Calculated properties

Formula & Space group & Method & Calculated E$_{gap}$ [eV] \\
\hline
Al$_{3}$SbAs$_{2}$ & P3m1, No. 156 & GW (G0W0@LDA) & 0.99 \\